Formula; Space group; System; Functional; Remark; Result
cubic Laves phase Fe2Yb; Fd-3m, No. 227; neutral vacancy on the Yb sublattice (VYb), calculated in a cell of 24 atoms; MGGAC; doubtful; mean density of states in a window of roughly ±0.4 eV centred on EF 0.943 states/eV per atom
Sn2PdLa (001) surface; Cmcm, No. 63; t_film = 4.6 Å; r²SCAN; -; surface energy σ 0.90 J/m²
V2AgLi5S6Se2; Cm, No. 8; -; DFT-LDA; -; V/N 24.4 Å3/atom
Ir8Ti (110) surface; I4/mmm, No. 139; t_film = 11.5 Å; GGA-PBEsol; -; mean density of states in a window of roughly ±0.2 eV centred on EF 1.214 states/eV per atom
ordered Al0.75In0.25N; Amm2, No. 38; -; r²SCAN; -; In–neighbour distance averaged over the 4 closest atoms 2.108 angstrom
Ta2Ba3LiO9; P-3m1, No. 164; Zr-on-Ta substitution (ZrTa), 1 out of 6; r²SCAN; -; mean density of states in a window of roughly ±0.4 eV centred on EF 0.691 states/eV per atom
Mo2PbCaO8; I-4, No. 82; -; r²SCAN; -; average electron effective mass 2.12 m₀
CrCsTe2 (11-20) surface; R-3m, No. 166; t_film = 8.3 Å; GGA-PBEsol; -; computed band-gap energy 0.00 eV
FeSbSe; P21/c; -; r²SCAN; -; "lattice parameter along the a axis 6.205 angstrom; unit cell dimension b 6.100 angstrom; lattice parameter c 6.210 angstrom"
LaPd4Sn2; P42/mnm; (001) surface, 10.6 Å film; r2SCAN+SOC; -; WF 4.06 eV
TaScO4; P2/m, No. 10; neutral antisite Ta on the Sc sublattice (TaSc), supercell size: 24 atoms, reference: pure elements; optB88-vdW; doubtful: it includes the strain energy of another functional's geometry; formation energy 4.36 eV
WMoSiGe3; Cm; (010) surface, 9.8 Å film; r2SCAN+SOC; -; computed band-gap energy 0.00 eV